Computed values

Crystal & Symmetry & Functional & Result \\
\hline
weberite-type Gd3NbO7 & C222_1, #20 & DFT-r2SCAN & Gd phonon band center 132 1/cm; Nb phonon band center 246 1/cm; O phonon band center 402 1/cm \\
Ba3MgSi2 & Ibam, #72 & DFT-r2SCAN & Ba phonon band center 72 1/cm; Mg phonon band center 189 1/cm; Si phonon band center 187 1/cm \\
Rb5Au3O2 & Pbam & r²SCAN+rVV10 & Rb phonon band center 76 1/cm; Au phonon band center 56 1/cm; O phonon band center 341 1/cm \\
CoGa2S4 & I-4 & DFT-r2SCAN & Co phonon band center 183 1/cm; Ga phonon band center 182 1/cm; S phonon band center 268 1/cm \\
Sr5As2P6 & C2/m, #12 & r²SCAN+rVV10 & Sr phonon band center 115 1/cm; As phonon band center 145 1/cm; P phonon band center 269 1/cm \\
Mg2TaN3 & C2/c, #15 & DFT-r2SCAN & Mg phonon band center 320 1/cm; Ta phonon band center 182 1/cm; N phonon band center 545 1/cm \\
CuAuS4 & P2/c & DFT-r2SCAN & first moment of the normalized phonon density of states 216 1/cm; Debye temperature from the mean lattice vibrational frequency 414 K; maximum phonon gap 87 1/cm; zero-point vibrational energy 40.1 meV per atom; specific heat at constant volume at 298 K 0.345 kJ/(kg K) \\
IrO2F & Cc, #9 & DFT-r2SCAN & first moment of the normalized phonon density of states 373 1/cm; Debye temperature from the mean lattice vibrational frequency 715 K; maximum phonon gap 170 1/cm; zero-point vibrational energy 69.3 meV per atom; specific heat at constant volume at 298 K 0.308 kJ/(kg K) \\
Li4(O2)9 & P2_1/c, #14 & DFT-r2SCAN & Li phonon band center 321 1/cm; O phonon band center 342 1/cm \\
Yb2RuH6 & Fm-3m, #225 & DFT-r2SCAN & first moment of the normalized phonon density of states 735 1/cm; Debye temperature from the mean lattice vibrational frequency 1411 K; maximum phonon gap 626 1/cm; zero-point vibrational energy 136.8 meV per atom; specific heat at constant volume at 298 K 0.247 kJ/(kg K) \\
BaMnAsF & P4/nmm, #129 & DFT-r2SCAN & Ba phonon band center 98 1/cm; Mn phonon band center 167 1/cm; As phonon band center 148 1/cm; F phonon band center 229 1/cm \\
FeSb2O6 & P4_2/mnm, #136 & r²SCAN+U & Fe phonon band center 225 1/cm; Sb phonon band center 238 1/cm; O phonon band center 468 1/cm \\
YOF & Pbca & DFT-r2SCAN & Y phonon band center 192 1/cm; O phonon band center 424 1/cm; F phonon band center 286 1/cm \\
Na2SiO3 & Cmc21 & DFT-r2SCAN & Na phonon band center 210 1/cm; Si phonon band center 585 1/cm; O phonon band center 481 1/cm \\
Sr2CuSi2O7 & P-421m & DFT-r2SCAN & Sr phonon band center 126 1/cm; Cu phonon band center 179 1/cm; Si phonon band center 587 1/cm; O phonon band center 467 1/cm \\
gamma0-Li2MgSiO4 & - & DFT-r2SCAN & Li phonon band center 420 1/cm; Mg phonon band center 363 1/cm; Si phonon band center 587 1/cm; O phonon band center 493 1/cm \\